Computed values

## In2PN (space group I-42d), (101) surface
r2SCAN results
surface energy: 1.11 J/m2

## VOF3 (space group P-421m)
r²SCAN+U+rVV10 results
theoretical direct gap E_g^dir: 3.77 eV

## epsilon-Bi2O3 (space group Pccn)
DD-RSH-CAM with spin-orbit coupling results
theoretical VBM–CBM gap: 3.76 eV
expt.: Bi2O3 (P21/c): band gap = 2.8 eV (approximate)

## LuYO2(O2) (space group Cm), (001) slab
r2SCAN results
surface energy: 1.13 J/m2

## Cu3Ti2O6 (space group C2/m)
r²SCAN+U results
signed distance to the hull of all other phases (positive above): 34 meV per atom

## TiGeWO6 (space group Cc)
r²SCANh results
theoretical direct gap E_g^dir: 2.02 eV
theoretical band gap with SOC: 1.93 eV
mass density: 6.19 g/cm3
signed distance to the hull of all other phases (positive above): 75 meV per atom

## GeNb9O9Br20F (space group Cm)
r2SCAN results
formation enthalpy: -1.71 eV/atom

## Sc2SbTe (space group Pmma)
r²SCAN+rVV10 results
formation enthalpy: -1.28 eV/atom